With r2SCAN, we obtain for PtAgBi2 (#164) a mean density of states in a window of roughly ±0.2 eV centred on EF of 0.341 states/eV per atom and an average vF of 7.873 10⁵ m/s.

With HSE06, we obtain for the (100) surface of Pt4Ni5 (I4/mmm) (11.7 Å film) (remark: doubtful: the cells may be in different spin or electronic states, so their differences needn't come from the stated change) a mean density of states in a window of roughly ±0.2 eV centred on EF of 0.281 states/eV per atom, a spin polarization near EF of -20.64 % and a maximum local spin moment of 1.316 μ_B.